crystal  symmetry  functional  E_form [eV/atom]
NaLa2TlSe4  P2/m  r2SCAN meta-GGA  -1.84